Simulation summary

Task: estimate the r²SCAN+rVV10 result for the ligand transfer F* + Sn(acac)2 → acac* + SnF(acac), which hands acac to the added Hf atom (originally bonded to 6 F) on HfF4(100) with one added HfF4 unit (1.52 nm² cell).
Answer: new O–Hf bond length in the product 2.04 Å